We ran ωB97M-V/SMD//B3LYP-D4 with 12 explicit outer waters on the reaction of [TiO(H2O)5]²⁺ with H3PO4 in water to give [TiO(H3PO4)(H2O)4]²⁺ and H2O (ligand, in any protonation state: phosphate) (remark: not checked against measurements, and ωB97M-V/SMD's mean absolute error on binding constants is 1.8 log units) and found that its base-10 logarithm of the equilibrium constant at 25 °C is -0.1 and its standard Gibbs energy of reaction (Δ_rG°) at 25 °C is 0.6 kJ mol⁻¹. We ran DFT-r2SCAN on Va_O–N_O in ferroelectric orthorhombic hafnium dioxide (at the lowest point of the migration energy curve) (remark: a rival form or path lies close; not checked against measurements) and found that its relaxation volume in charge state +1 with the Fermi level at the valence band maximum is 1.4 Å3 and its relaxation volume for q = +1, E_F at the CBM is 3.2 Å3. We ran r²SCAN+rVV10 on an inhibitor layer of 1-octanethiol (bound by OctSH → C8H17S* + ½ H2) on bare TiN(100) (1.78 nm² cell) (remark: this method missed its lab check on layers' densities and losses) and found that its differential adsorption reaction energy per molecule, 0 → 0.6 molecules/nm² (negative = exothermic) is -1.99 eV, its differential adsorption reaction energy per molecule, 0.6 → 1.1 molecules/nm² (negative = exothermic) is -2.21 eV, its differential adsorption reaction energy per molecule, 1.1 → 1.7 molecules/nm² (negative = exothermic) is -2.08 eV, its differential adsorption reaction energy per molecule, 1.7 → 2.2 molecules/nm² (negative = exothermic) is -1.58 eV, its differential adsorption reaction energy per molecule, 2.2 → 3.4 molecules/nm² (negative = exothermic) is -1.86 eV and its differential adsorption reaction energy per molecule, 3.4 → 3.9 molecules/nm² (negative = exothermic) is -1.08 eV. When the Se + Re system (two neutral atoms in free space) (pair energy minus the sum of the isolated-atom energies, lowest state found) is calculated with scalar-relativistic CCSD(T) (remark: not checked against measurements; lacks spin-orbit coupling, which matters here), the V(r = 1.6 Å) is 10.37 eV, the V(r = 1.8 Å) is 1.670 eV, the V(r = 2 Å) is -1.676 eV and the V(r = 2.2 Å) is -2.774 eV. We ran DFT-r2SCAN on C_i–N_Si in diamond cubic elemental silicon in Fd-3m (charge -1, C1 symmetry, local vibrational mode: the 5th highest of 5) and found that its harmonic vibrational frequency is 584 cm-1, its ω_harm (¹²C → ¹³C at the defect's C) is 568 cm-1 and its harmonic frequency with one ²⁸Si atom 2.00 Å from the defect's C replaced by ³⁰Si is 582 cm-1. We ran transition-state theory with Eckart tunneling on ωB97M-V//ωB97X-D3(BJ) on the gas-phase abstraction Al(CH3)2Cl + Cl → Al(CH2)(CH3)Cl + HCl (remark: in ωB97M-V at 300 °C it's limited by collisions, so only an upper bound; overstated, as the saddle lies below the reactants; the pair may be trapped as a complex) and found that its log10 of the high-pressure-limit rate constant (cm³ molecule⁻¹ s⁻¹) at 100 °C is -9.4, its log10 of the high-pressure-limit rate constant (cm³ molecule⁻¹ s⁻¹) at 200 °C is -9.4, its log10 of the high-pressure-limit rate constant (cm³ molecule⁻¹ s⁻¹) at 300 °C is -9.6 and its log10 of the high-pressure-limit rate constant (cm³ molecule⁻¹ s⁻¹) at 400 °C is -9.7. We ran r²SCAN+rVV10 on a near-interface Ge dangling-bond defect backed by one Ge and two O in GeO2 on Ge(001) (model 2) (1.1 Å into the amorphous GeO2 from interface 1, total charge 0, reaction: Ge• + HF → Ge-F + H) (remark: one path at one site in one model; a route with other bond changes is lower; an end point may not be fully relaxed; more than one step, with one saddle converged; the path dips below its start; not checked against measurements) and found that its barrier for the forward reaction is 1.66 eV. We ran DFT-r2SCAN on W at the Σ9 (221)[1-10] symmetric tilt grain boundary in fcc Cu (substituting for Cu 2.2 Å from the boundary plane, one solute atom per 0.77 nm²) (remark: this method missed its lab check) and found that its energy change on moving the solute from a substitutional site in bulk Cu to the segregation site is -0.03 eV. When Cu2/Al(111) (lowest-energy isomer identified, without surface reaction) is calculated with r²SCAN+rVV10 (remark: this method missed its lab check), the binding energy per atom relative to isolated adatoms (positive = bound) is 0.24 eV, the binding energy of one atom to the rest of the adsorbed cluster, relative to an isolated adatom (positive if bound) is 0.48 eV, the energy per metal atom referenced to the bulk phase of the metal is 0.82 eV and the average energy per atom needed to remove all atoms of the cluster from the surface to vacuum as free atoms is 3.32 eV. We ran B2GP-PLYP-D3(BJ)//ωB97X-D3(BJ) on the gas-phase ion-pair formation e⁻ + AlClBr → AlCl⁺ + Br⁻ + e⁻ (remark: not checked against measurements) and found that its 0 K thermochemical threshold energy is 8.24 eV. When the reaction Si-Si + H2O → Si-OH + H-Si of one molecule with one Si-Si bond in silicon-rich hydrogenated amorphous silicon nitride (SiN:H) with 13% H (modelled as Si52N56H16) (at one 2.58 Å bond picked as typical, with the attacked Si bonded to 3 N and 1 Si, and the leaving Si to 3 N and 1 Si at angles of 100°, 117° and 123° to the bond) is calculated with r²SCAN+rVV10 (remark: the glass is a bond-switching model), the zero-point correction ΔE_ZPE for the intact molecule adjacent to the bond before reaction (vs. isolated molecule and pristine glass) is 0.13 eV. When a single Na atom on unsupported monolayer hexagonal BN with one B vacancy at 4% equibiaxial tensile strain is calculated with rev-vdW-DF2 on r²SCAN+rVV10 geometries (remark: not checked against measurements; leaving the opening costs more), the penetration barrier through the sheet from the landing site is 2.29 eV. We ran CCSD(T)//ωB97X-D3(BJ) on the gas-phase dissociative electron attachment e⁻ + Si(NH2)(OMe)2 → Si(NH2)(OMe)⁻ + OCH3 (remark: not checked against measurements) and found that its 0 K thermochemical threshold energy is 3.33 eV. When rhombohedral intermetallic RbGa7 in R-3m (crystal structure from r2SCAN) is calculated with LAK + Boltzmann transport with a constant mean free path (remark: the same calculation in r2SCAN missed its lab check; a component's sign depends on the scattering that is assumed; so anisotropic that a polycrystal's value can lie far from the mean), the ordinary low-field Hall coefficient R_H for B ∥ a at 295 K (negative for electrons) is -73.5 ×10⁻¹⁰ m³/C, the low-field ordinary Hall coeff. (295 K, B ∥ c, n-type negative) is -25.9 ×10⁻¹⁰ m³/C and the directional mean of the ordinary Hall coefficient for ω_cτ ≪ 1 at 295 K (R_H < 0 for electrons) is -57.7 ×10⁻¹⁰ m³/C. We ran transition-state theory on rev-vdW-DF2//r²SCAN+rVV10 on the reaction HfCl4 → HfCl3* + Cl* at a full inhibitor layer of aniline (bound by aniline → C6H6N* + H*; 2.7 per nm²), less one molecule per cell, on bare NiSi(010), in the setting Pnma, whose b is the shortest axis (1.13 nm² cell, gas at 10 Pa) (remark: not checked against measurements; other bonds change too; the product can fall back, so it assumes a further step that takes 1 s; the slab has a lower form; with estimated vibrations) and found that its log10 of the net rate per site in s⁻¹ at 150 °C, ignoring competing reactions is -3.6, its log10 of the net rate per site in s⁻¹ at 250 °C, ignoring competing reactions is -5.3 and its log10 of the net rate per site in s⁻¹ at 350 °C, ignoring competing reactions is -6.6. We ran r²SCAN+rVV10//rev-vdW-DF2 on CH2N on Ru/Si-terminated RuSi(110) (CsCl prototype) (remark: the same calculation in rev-vdW-DF2 missed its lab check) and found that its formation energy referenced to gas-phase CH4, NH3 and H2 is 1.18 eV.